TiSi2O6 [C222], -2.25% biaxial strain in the (100) plane by DFT (PBEsol) → longest O–neighbour distance in the first coordination sphere 1.792 Å, strain component in the direction normal to (100) 2.333 %
SnZrSe2Te2, atomically thin sheet, +1.2% biaxial strain in its plane by DFT (PBEsol) → work function φ 5.72 eV
Ta3W3C5 [Cm] by DFT (PBE) (remark: doubtful: it includes the strain energy of another functional's geometry) → ΔEf -0.26 eV per atom
HfTaC2 [R-3m] by DFT (PBEsol) → DOS within ~0.2 eV of EF 0.289 states/eV per atom, ⟨vF⟩ 7.316 10⁵ m/s
In2GaSe3 [P-3m1] by PET-OMAD-S (machine-learned potential) → elastic stiffness coefficient c44 22.64 GPa, Voigt-Reuss-Hill Poisson ratio ν_VRH 0.322, longitudinal wave velocity of the polycrystalline aggregate 3.435 km/s, transverse elastic wave velocity in the polycrystal 1.760 km/s, elastic-constant Debye temperature TD 205.6 K
TiHf2C2N [P3m1] by revPBE → ΔEf -1.17 eV per atom
SrCaSn2O6 [Pmma], Pmma order with 67% unlike pairs by r2SCAN+D3(BJ) (remark: doubtful: it includes the strain energy of another functional's geometry) → energy per atom referenced to the Imm2 atomic arrangement 4.333 meV per atom
BaZnSbF [P4/nmm] by DFT (PBE) → ΔEf -1.81 eV per atom